| compound | system | theory | remark | density of states within about 0.2 eV of the Fermi level [states/eV per atom] |
|---|---|---|---|---|
| ZnLi | (001) slab, ~7 Å thick | PBE | doubtful | 0.486 |